Compound & Case & Functional & r$_{min}$(Li–Se), charge state q = -1 [Å] & off-center displacement of Li (charge state -1) [Å] \\
\hline
alpha-germanium selenide & Li$_{Ge}$ & DD-RSH-CAM & 2.51 & 0.15 \\